Crystal & Symmetry & System & Method & Remark & Result & measured \\
\hline
InS & - & two-dimensional structure & PBEsol+D3 & - & theoretical energy gap 1.8 eV & - \\
PtNiCu & P3m1 & - & EAM (force field) & - & GH 51.23 GPa; Hill Young's modulus EH 139.3 GPa; C11 259.5 GPa; C12 139.7 GPa; C13 109.5 GPa; C33 251.1 GPa & - \\
MoWSi2C4 & P3m1 & superlattice period 2 + 2 & DFT (LDA) & - & mean density of states in a window of roughly ±0.4 eV centred on EF 0.408 states/eV per atom & - \\
HgZnSiSe2S2 & P-4 & 2 + 2 superlattice & DFT-PBEsol & - & effective mass of electrons 0.17 m₀ & - \\
FeCo2 & P-6m2 & - & DFT-r2SCAN & - & net magnetic moment μ 2.1 μB per atom & - \\
Nb2CN & P-6m2 & 2 + 2 superlattice & DFT-r2SCAN & - & mass per unit volume 7.859 g/cm³; average nearest-neighbor distance ⟨dNN⟩ 2.227 angstrom; lattice constant a 3.004 angstrom; unit cell dimension c 11.45 angstrom; average nearest-neighbor distance around N (CN = 6) 2.253 angstrom; average nearest-neighbor distance around C (CN = 6) 2.245 angstrom & - \\
SnGeSi2O8 & Pm & superlattice period 2 + 2 & DFT-PBEsol & - & formation enthalpy -2.1 eV atom⁻¹ & - \\
In3AlP4 & Amm2 & - & r2SCAN+D4 & - & effective mass of electrons 0.11 m₀ & - \\
TaNbCN & P3m1 & superlattice period 1 + 1 & PET-MAD-S 1.6 (machine-learned potential) & - & K0 259 GPa & - \\
Fe4MnPtPd2 & Pmmm & 1 + 1 superlattice & SevenNet-0 (machine-learned potential) & - & cell volume per atom 13 Å3/atom & - \\
CoRh & P4/mmm & 1 + 1 superlattice & DFT-PBE & - & cell volume per atom 13 Å3/atom & - \\
Zr2SO & P-6m2 & - & optB88-vdW & - & formation enthalpy -2.2 eV atom⁻¹ & - \\
AlGaN2 & P3m1 & superlattice period 3 + 3 & DFT-PBE & - & effective mass of electrons 0.25 m₀ & - \\
MnCrRhCo & P4/mmm & 2 + 2 superlattice & RPBE & - & net magnetic moment μ 1.8 μB per atom & - \\
MnCoPt3Ni3 & Pmmm & superlattice period 2 + 2 & revPBE & doubtful: it includes the strain energy of another functional's geometry & formation enthalpy -0.2 eV atom⁻¹ & - \\
InGa3As2SbP & Pm & superlattice period 1 + 1 & DFT-PBEsol & - & formation enthalpy -0.2 eV atom⁻¹ & - \\
BaSrZrSnO6 & Pmm2 & 2 + 2 superlattice & DFT-PBE & - & reciprocal of the direction-averaged inverse hole effective mass 1.168 m₀ & - \\
Zr2TaNbN4 & Cm & superlattice period 1 + 1 & AM05 & - & cell volume per atom 11 Å3/atom & - \\
Co6NiPd & Pmm2 & superlattice period 1 + 1 & DFT (LDA) & - & mean density of states in a window of roughly ±0.4 eV centred on EF 1.026 states/eV per atom; spin polarization P close to the Fermi level -56.61 %; max. atomic spin moment ms 1.667 Bohr magnetons & - \\
zincblende GaP & F-43m & - & DFT-PBE & - & theoretical energy gap 1.6 eV & band gap 2.26 eV (cubic, 300 K) \\
VSSe & - & two-dimensional structure, parallel-stacked bilayer, Se on top of S & PBE+D3(BJ) & - & lattice constant a 3.223 angstrom; average nearest-neighbor distance ⟨dNN⟩ 2.386 angstrom; thickness d from the bottommost to the topmost atom 9.512 angstrom; interlayer separation d (center to center) 6.448 angstrom & - \\
MoSeTe & - & two-dimensional structure & DFT-r2SCAN & doubtful & electron affinity (EA) 4.2 eV & - \\
cubic LaTiO3 & Pm-3m & - & revTPSS & - & mean density of states in a window of roughly ±0.4 eV centred on EF 0.409 states/eV per atom & - \\
AgYF4 & R-3m & - & DFT-PBEsol & - & formation enthalpy -3.0 eV atom⁻¹ & - \\